First-principles data

Formula & Symmetry & Method & Remark & Result \\
\hline
Sr$_{15}$LaAcHf$_{15}$O$_{48}$ & P1, #1 & r²SCAN0 & - & energy above competing phases 19 meV/atom \\
Ca$_{2}$LaHf$_{6}$N$_{9}$ & P$\bar{3}$1m, #162 & r2SCAN & - & energy above competing phases 26 meV/atom; states at Fermi level 0.22 per eV per atom \\
Sr$_{3}$Cd$_{3}$Si$_{4}$O$_{14}$ & P1, #1 & r2SCAN & - & energy above competing phases 32 meV/atom \\
Pr$_{2}$TeSe$_{2}$ & I$\bar{4}$2d, #122 & r²SCAN+rVV10 & - & energy above competing phases 24 meV/atom \\
Te$_{20}$O$_{41}$ & P1, #1 & r2SCAN & - & energy above competing phases 22 meV/atom; cohesive energy 3.68 eV/atom \\
bismuth indate (BiInO$_{3}$) & Pnma, #62 & HSE06 & with spin-orbit coupling & energy above competing phases 69 meV/atom \\